Computed values

an As dangling bond (backed by two Ga and one In) with added F near the interface of Al2O3 on In0.5Ga0.5As(110), 1.0 Å into the In0.5Ga0.5As from interface 2, the lower (110) face of In0.5Ga0.5As against Al2O3; DFT (r2SCAN) (remark: one site in one model; the site was built around H, so may be tight; a lower structure may be missing; the passivant doesn't stay bonded at the defect; the defect moves or rebonds away from this site; its depth differs with its charge; not checked against measurements); binding energy (positive if bound) relative to a free F atom (charge -1 before and after) 3.35 eV; binding energy (positive if bound) relative to a free F atom (Fermi level at the VBM of In0.5Ga0.5As) 3.35 eV
N on O's site with added F near the interface of amorphous SiO2 on amorphous InGaZnO4 (model 2), 1.5 Å into the amorphous InGaZnO4 from interface 1; DFT (r2SCAN) (remark: one site in one model; includes a wider rearrangement of the stack; not checked against measurements); binding energy (positive if bound) relative to a free F atom (charge +2 before and after) 4.25 eV; binding energy (positive if bound) relative to a free F atom (charge +1 before and after) 3.36 eV; binding energy (positive if bound) relative to a free F atom (charge 0 before and after) 3.72 eV; binding energy (positive if bound) relative to a free F atom (Fermi level at mid-gap of amorphous InGaZnO4) 3.66 eV; binding energy (positive if bound) relative to a free F atom (Fermi level at the CBM of amorphous InGaZnO4) 3.72 eV